## orthorhombic PbGe3Si (Imm2, No. 44)
SOGGA results
V/N: 25.0 Å3/atom

## tetragonal ordered Mg0.5Zn0.5Se0.25Te0.75 (P-4m2, No. 115)
PET-OMat-S (machine-learned potential) results
V/N: 30.3 Å3/atom